First-principles data

formula  system  method  rise of the F (at 6.78 fs) [Å]  rise of the F (at 14.93 fs) [Å]  rise of the F (at 23.28 fs) [Å]  rise of the F (at 35.69 fs) [Å]  rise of the F (at 50.7 fs) [Å]  rise of the F (at 67.66 fs) [Å]
initially bare Si(100), with buckled dimers (p(2×2)), then modified (added F: 1.7 per nm²)  recoil ejection of F from the surface, kick along the outward normal to the F atom, which has 1 F-Si bond to the surface and is outermost, 1.18 nm² cell at 0 K, one trajectory after a recoil of 6.785 eV  r2SCAN molecular dynamics  0.53  1.06  1.50  2.02  2.54  3.06